Simulation summary

G0W0@r2SCAN, with the vacuum from r2SCAN gives the (001) surface of CaAlGeN3 (P21) a one-shot GW electron affinity at the most stable facet of 0.49 eV and an E<sub>vac</sub> − E<sub>VBM</sub> (G0W0, lowest-energy surface) of 5.52 eV. G0W0@r2SCAN, with the vacuum from r2SCAN gives the (010) surface of CaTi2O5 (Pmmn) (remark: about 1.5 eV less on a face of like energy) a one-shot GW electron affinity at the most stable facet of 2.87 eV and an E<sub>vac</sub> − E<sub>VBM</sub> (G0W0, lowest-energy surface) of 8.41 eV. band alignment in G0W0 (on r2SCAN's bands) predicts that a cubic Pb<sub>2</sub>La<sub>2</sub>O<sub>7</sub>(211) slab (Fd-3m, #227) (remark: a learned potential puts a cut that couldn't be used 0.16 J/m² lower) has a one-shot GW electron affinity at the most stable facet of 4.00 eV.